monoclinic HfO2 (P21/c), N on O's site next to Sn on Hf's site, charge +2, spin 1/2, on the O site with 3 Hf at a mean 2.08 Å, about C1 symmetry, nucleus: O with 3 Hf at 2.05 to 2.11 Å, 2.71 Å from the atom with the most spin by DD-PBE0 on HSE06 geometries => isotropic hyperfine parameter a for ¹⁷O -8.54 MHz, anisotropic ¹⁷O hyperfine coupling constant b (A∥ = a + 2b) -4.85 MHz, ¹⁷O nuclear quadrupole coupling e²Qq/h -0.88 MHz, N↑ − N↓ in the atom's Voronoi cell 0.027 electrons
alpha-Al2O3, niobium-on-aluminum substitution (NbAl), charge +1, spin 1/2, about C1 symmetry, nucleus: O with 3 Al at 1.86 to 1.99 Å and 1 Nb at 2.01 Å, 2.01 Å from the atom with the most spin by r²SCAN on HSE06 geometries (remark: in a test radical the isotropic part was over 25% off the all-electron value) => isotropic hyperfine parameter a for ¹⁷O -6.21 MHz, anisotropic ¹⁷O hyperfine coupling constant b (A∥ = a + 2b) -7.28 MHz
A-type La2O3, pair made of a nitrogen-on-oxygen substitution and a germanium-on-lanthanum substitution (NO–GeLa), charge +1, spin 1/2, on the O site with 4 La at a mean 2.39 Å, about C1 symmetry, nucleus: O with 5 La at 2.41 to 2.90 Å and 1 N at 2.75 Å, 2.75 Å from the atom with the most spin by HSE06 (remark: this charge is never the stable one) => isotropic hyperfine parameter a for ¹⁷O -25.7 MHz, anisotropic ¹⁷O hyperfine coupling constant b (A∥ = a + 2b) -18.5 MHz, ¹⁷O nuclear quadrupole coupling e²Qq/h 0.89 MHz, quadrupole asymmetry parameter 0.82, N↑ − N↓ in the atom's Voronoi cell 0.110 electrons, s-projected spin magnetization within the atom's PAW sphere 0.004 electrons
tetragonal GeO2, pair made of hydrogen in an interstitial position and an arsenic-on-germanium substitution (H(i)–As(Ge)), charge +1, spin 1/2, about C1 symmetry, nucleus: O with 2 Ge at 1.87 to 1.92 Å and 1 As at 1.95 Å, 1.95 Å from the atom with the most spin by HSE06 (remark: this charge is never the stable one) => isotropic hyperfine parameter a for ¹⁷O -113 MHz, anisotropic ¹⁷O hyperfine coupling constant b (A∥ = a + 2b) -20.2 MHz, ¹⁷O nuclear quadrupole coupling e²Qq/h 8.68 MHz, quadrupole asymmetry parameter 0.09, N↑ − N↓ in the atom's Voronoi cell 0.122 electrons, s-projected spin magnetization within the atom's PAW sphere 0.013 electrons
ordered Hf0.5Zr0.5O2 (Pc), pair made of a nitrogen-on-oxygen substitution and an aluminum-on-zirconium substitution (NO–AlZr), polar orthorhombic phase, Hf and Zr in alternate (001) planes, charge -1, spin 1/2, on the O site with 1 Hf and 2 Zr at a mean 2.11 Å, about C1 symmetry, nucleus: O with 1 Al at 2.01 Å, 1 Zr at 2.01 Å and 1 Hf at 2.12 Å, 2.64 Å from the atom with the most spin by PBEsol on HSE06 geometries => isotropic hyperfine parameter a for ¹⁷O -6.71 MHz, anisotropic ¹⁷O hyperfine coupling constant b (A∥ = a + 2b) -5.72 MHz, ¹⁷O nuclear quadrupole coupling e²Qq/h -1.37 MHz, N↑ − N↓ in the atom's Voronoi cell 0.035 electrons
MgO, pair made of a titanium-on-magnesium substitution and an aluminum-on-magnesium substitution (TiMg–AlMg), charge +1, spin 1, about C2v symmetry, nucleus: O with 1 Al at 1.96 Å and 5 Mg at 2.10 to 2.25 Å, 4.59 Å from the atom with the most spin, mean of 2 alike by PBEsol on HSE06 geometries => isotropic hyperfine parameter a for ¹⁷O -2.87 MHz, anisotropic ¹⁷O hyperfine coupling constant b (A∥ = a + 2b) -0.13 MHz, ¹⁷O nuclear quadrupole coupling e²Qq/h -1.53 MHz, N↑ − N↓ in the atom's Voronoi cell 0.002 electrons
hafnon (HfSiO4), pair made of a phosphorus-on-silicon substitution and a phosphorus-on-silicon substitution (PSi–PSi), charge +1, spin 1/2, about C1 symmetry, nucleus: O with 1 P at 1.68 Å and 2 Hf at 2.11 to 2.19 Å, 1.68 Å from the atom with the most spin by HSE06 (remark: this charge is never the stable one) => isotropic hyperfine parameter a for ¹⁷O -152 MHz, anisotropic ¹⁷O hyperfine coupling constant b (A∥ = a + 2b) -27.6 MHz, ¹⁷O nuclear quadrupole coupling e²Qq/h -4.25 MHz, quadrupole asymmetry parameter 0.61, N↑ − N↓ in the atom's Voronoi cell 0.173 electrons, s-projected spin magnetization within the atom's PAW sphere 0.017 electrons
monoclinic ZrO2 (P21/c), pair made of fluorine in an interstitial position and a gallium-on-zirconium substitution (F(i)–Ga(Zr)), charge -1, spin 1/2, about C1 symmetry, nucleus: O with 1 O at 2.07 Å and 3 Zr at 2.09 to 2.17 Å, 2.07 Å from the atom with the most spin by r²SCAN on HSE06 geometries (remark: this charge is never the stable one; in a test radical the isotropic part was over 25% off the all-electron value) => isotropic hyperfine parameter a for ¹⁷O -68.6 MHz, anisotropic ¹⁷O hyperfine coupling constant b (A∥ = a + 2b) -59.0 MHz
α-quartz SiO2 (P3221), Sn on Si's site next to interstitial Na, charge 0, spin 1/2, about C1 symmetry, nucleus: O with 1 Si at 1.60 Å, 1 Sn at 2.05 Å and 1 Na at 2.42 Å, 2.05 Å from the atom with the most spin by PBEsol on HSE06 geometries => isotropic hyperfine parameter a for ¹⁷O -87.2 MHz, anisotropic ¹⁷O hyperfine coupling constant b (A∥ = a + 2b) -27.0 MHz, ¹⁷O nuclear quadrupole coupling e²Qq/h 3.92 MHz, N↑ − N↓ in the atom's Voronoi cell 0.171 electrons
AlN, pair made of an oxygen-on-nitrogen substitution and a carbon-on-nitrogen substitution (ON–CN), charge +1, spin 1/2, about C1 symmetry, nucleus: O with 4 Al at 1.93 to 1.96 Å, part of the defect, 3.13 Å from the atom with the most spin by DD-PBE0 on HSE06 geometries => isotropic hyperfine parameter a for ¹⁷O 1.75 MHz, anisotropic ¹⁷O hyperfine coupling constant b (A∥ = a + 2b) -0.10 MHz, N↑ − N↓ in the atom's Voronoi cell -0.002 electrons